Computed values

formula, system, functional, remark, result
SiO2 on Si0.75Ge0.25(001) strained to Si, Si atom (bonded to 1 H at 1.57 Å and 3 Si at 2.33 to 2.34 Å; bonded to the added H; 8.7 Å into the Si0.75Ge0.25 from the other interface) at interstitial H (charge +1; 8.1 Å into the Si0.75Ge0.25 from the interface) in a stack, HSE06 ΔSCF, atoms' shifts narrowly missed their lab check; one small model of the interface; the alloy is an ordered stand-in; the frozen core made Si's shifts 12% too large in test molecules, Si 2p CLS vs. the mean BE in the defect-free Si0.75Ge0.25 interior 0.94 eV
SiO2/Si(001) structure after nitridation, "Si atom (bonded to 1 O at 1.66 Å, 1 S at 2.12 Å and 2 Si at 2.34 to 2.35 Å; bonded to the added S; 1.2 Å into the Si from the interface) at a regular Si-Si bond with added S (charge 0; 0.9 Å into the Si from the interface) in a stack", HSE06 ΔSCF, atoms' shifts narrowly missed their lab check; one small model of the interface; the frozen core made Si's shifts 12% too large in test molecules, ΔBE(Si 2p) vs. the interior mean of defect-free Si 1.49 eV
nitrided SiO2 on the polar faces of 4H-SiC, Si atom (bonded to 4 C at 1.79 to 1.96 Å; 1.8 Å from the defect's centre; 1.4 Å into the 4H-SiC from the interface at the C face (000-1) of 4H-SiC) at a C dangling bond (backed by three Si) (charge -1; 0.9 Å into the 4H-SiC from the interface at the C face (000-1) of 4H-SiC) in a stack, PBEsol ΔSCF on HSE06 geometries, atoms' shifts narrowly missed their lab check; one small model of the interface; the frozen core made Si's shifts 12% too large in test molecules, Si 2p core-level shift (CLS) referenced to the average binding energy inside the 4H-SiC with the defect absent -0.61 eV; initial-state contribution to the Si 2p core-level shift relative to the mean line position inside defect-free 4H-SiC -0.70 eV; core-hole relaxation contribution to the Si 2p chemical shift vs. the defect-free 4H-SiC interior average 0.09 eV
Si4O5N2 film on the Si(001) substrate, "Si atom (bonded to 1 O at 1.61 Å, 2 N at 1.74 to 1.76 Å and 1 Cl at 2.04 Å; bonded to the added Cl; 1.8 Å into the amorphous Si4O5N2 from the interface) at a Si dangling bond (backed by two N and one O) with added Cl (charge 0; 2.3 Å into the amorphous Si4O5N2 from the interface) in a stack", r2SCAN ΔSCF on HSE06 geometries, atoms' shifts narrowly missed their lab check; one small model of the interface; the frozen core made Si's shifts 12% too large in test molecules; includes this model's interface dipole, ΔBE(Si 2p) vs. the interior mean of defect-free Si 3.53 eV
monoclinic HfO2(001) slab supported on non-crystalline SiO2, Si atom (bonded to 4 O at 1.59 to 1.67 Å; 2.3 Å from the defect's centre; 0.9 Å into the amorphous SiO2 from the interface) at interstitial H (charge +1; 1.7 Å into the amorphous SiO2 from the interface) in a stack, PBEsol ΔSCF on HSE06 geometries, atoms' shifts narrowly missed their lab check; one small model of the interface; the frozen core made Si's shifts 12% too large in test molecules, "E_B(Si 2p, with defect) − E_B(Si 2p, same atom without defect) 1.08 eV; Si 2p core-level shift in the initial-state approximation, with respect to the same atom in the absence of the defect 0.99 eV; screening part of the defect-induced Si 2p core-level shift (same atom, with vs. without the defect) 0.09 eV"
layer of SiO2 on top of Si3N4, Si atom (bonded to 4 N at 1.79 to 1.88 Å and 1 Si at 2.40 Å; bonded to the added Si; 6.2 Å into the amorphous Si3N4 from the other interface) at interstitial Si (charge 0; 6.6 Å into the amorphous Si3N4 from the interface) in a stack, HSE06 ΔSCF, atoms' shifts narrowly missed their lab check; one small model of the interface; includes a wider rearrangement of the stack; a bond of the stack has broken; the frozen core made Si's shifts 12% too large in test molecules, Si 2p CLS vs. mean BE inside defect-free a-Si3N4 -0.76 eV
film of HfO2 on SiO2-covered Si(110), Si atom (bonded to 3 O at 1.63 to 1.71 Å; 1.5 Å from the defect's centre; 1.1 Å into the amorphous SiO2 from the SiO2/HfO2 interface nearest the channel's upper face) at an O vacancy (charge 0; 0.6 Å into the amorphous SiO2 from the SiO2/HfO2 interface nearest the channel's upper face) in a stack, r2SCAN ΔSCF on HSE06 geometries, atoms' shifts narrowly missed their lab check; one small model of the interface; the frozen core made Si's shifts 12% too large in test molecules; includes this model's interface dipole, ΔBE(Si 2p) vs. the interior mean of defect-free Si 2.04 eV